## LiTl5Ag4S10 [I-4], neutral Ag vacancy
r2SCAN+rVV10 results
total magnetic moment change ΔM upon vacancy formation: 0.00 μB

## orthorhombic Cs$_{2}$HgSnS$_{4}$ (cesium mercury tin sulfide) [Pbca, no. 61]
HSE06 results
calculated band-gap energy: 3.07 eV

## tetragonal Ti$_{25}$Mo$_{5}$N$_{29}$ (titanium molybdenum nitride) [P4, no. 75]
r²SCAN results
magnetic moment per atom: 0.00 μ_B/atom

## orthorhombic Al$_{5}$Si (aluminum silicide) [Cmmm, no. 65]
r²SCAN results
modulus of rigidity: 32 GPa
E-modulus: 85 GPa